Computed values

Cs2Ce2HfS6 (C2/m) | hybrid DFT (HSE06) | computed band-gap energy 2.78 eV
AuAlSe2 (#121) | r²SCAN+rVV10 | V_zz at the Au nucleus -50.2 ×10²¹ V/m² | EFG asymmetry parameter η at the Au site 0.61 | magnitude of the Au quadrupole coupling constant 664 MHz | position of the highest-frequency peak in the gold NQR spectrum 352 MHz
RhSF (#156), Cl replacing S, in the growth that favours it most | r²SCAN+rVV10 with HSE06 band edges | ΔE_f(q = +1) with the Fermi energy at the VBM -0.06 eV
Ti2CoAl (#139) | DFT (r2SCAN) | net spin moment 0.15 μ_B/atom
ordered Bi2Te2.5Se0.5 (#12) | HSE06 with spin–orbit coupling | intrinsic thermopower along the third most conductive direction at 300 K 15 uV/K
Li2Mn(SO4)2 (P21/c), at 300 K | r²SCAN+U | 100 × τ_4ph⁻¹/τ_total⁻¹ for heat-carrying modes 14 | percentage contribution of tunneling to thermal conductivity 14
double perovskite barium indium tantalate, N replacing O | r²SCAN with HSE06 band edges (remark: further charges may be stable) | (3+/2+) charge transition level above the VBM 0.81 eV | (2+/0) charge transition level above the VBM 1.49 eV | (2+/0) charge transition level below the CBM 4.39 eV
BiInS3 (#62) | HSE06 with spin–orbit coupling | ratio of electrical conductivity to relaxation time at 900 K without doping 0.00012 ×10¹⁸ per Ω m s
Fe5Co (#10) | r²SCAN with spin–orbit coupling | magnetocrystalline anisotropy constant 0.10 MJ/m³ | magnetocrystalline energy 0.0075 meV per magnetic atom | anisotropy field B_a 0.10 T | magnetic hardness parameter κ 0.14 | BH_max limit 199 kJ/m³
TiMnRuIr (#216) | r²SCAN with spin–orbit coupling | magnetocrystalline anisotropy constant -0.77 MJ/m³ | magnetocrystalline energy -0.28 meV per magnetic atom
BaFeO3 (#194) | hybrid DFT (HSE06) | computed band-gap energy 0.47 eV
monoclinic Cu2SiS3 | DFT (r2SCAN) (remark: signs depend on the cell's orientation) | electrooptic constant r33 -0.57 pm/V
La2Fe2B2C (#12) | r²SCAN with spin–orbit coupling | orbital moment per Fe atom for M ∥ [0.83 0 1] 0.020 Bohr magnetons | orbital magnetic moment of iron with spins along the b axis 0.034 Bohr magnetons
gallium(III) sulfide (Ga2S3) (#166) | HSE06 with spin–orbit coupling | intrinsic Seebeck coefficient along the a axis at 600 K -670 uV/K | intrinsic Seebeck coefficient along the a axis at 900 K -427 uV/K | undoped c-axis Seebeck coefficient at 600 K 14 uV/K | undoped c-axis Seebeck coefficient at 900 K -4 uV/K
Ta2IrPd (#123) | DFT (r2SCAN) | magnitude of the Ir quadrupole coupling constant 15.4 MHz | position of the highest-frequency peak in the iridium NQR spectrum 7.68 MHz
C (100) [Fd-3m]/Pb2ZrTiO6 (110) [I4mm] [perovskite (100)] | r²SCAN+rVV10 with HSE06 band edges | barrier height for holes going from C to Pb2ZrTiO6 1.15 eV | barrier height for electrons going from Pb2ZrTiO6 to C 3.35 eV
Mn4CoIrSi2 (#115) | DFT (r2SCAN) | magnitude of the Ir quadrupole coupling constant 115 MHz | position of the highest-frequency peak in the iridium NQR spectrum 57.6 MHz
K2Os(OH)6 (#2) | hybrid DFT (HSE06) | computed minimum direct band gap 2.40 eV
MnPdAs2 (#31) | r²SCAN with spin–orbit coupling | orbital contribution to the Mn magnetic moment with spins oriented along the a axis 0.011 Bohr magnetons | orbital magnetic moment of manganese with spins along c 0.013 Bohr magnetons
Bi4SiSe7 (#164), Se monovacancy, site 2d at 1/3 2/3 0.66 | hybrid DFT (HSE06) (remark: By its imaginary polar vibration the perfect crystal would distort at 0 K, and these numbers are for the undistorted form) | (2+/0) charge transition level above the VBM 0.55 eV | (2+/0) charge transition level below the CBM 0.26 eV
Rb2LiTiSb2 (#72) | r²SCAN+rVV10 shifted to the HSE06 gap | linear absorption coefficient (direct transitions, 589 nm) 4.3 per μm
AgZn2GaO4 (#121), Ga-on-Zn antisite defect, in equilibrium with the phases into which the crystal would decompose | r²SCAN with HSE06 band edges (remark: further charges may be stable) | formation energy ΔE_f with the Fermi level at the center of the bandgap 0.17 eV
Sc6Fe2Zn (#71) | r²SCAN with spin–orbit coupling | magnetocrystalline anisotropy constant 0.0006 MJ/m³ | magnetocrystalline energy 0.0003 meV per magnetic atom
PbS (111) [Fm-3m]/Ga2O3 (0001) [R-3c] | r²SCAN+rVV10 with HSE06 band edges (remark: this method missed its lab check) | barrier height for electrons going from Ga2O3 to PbS -1.58 eV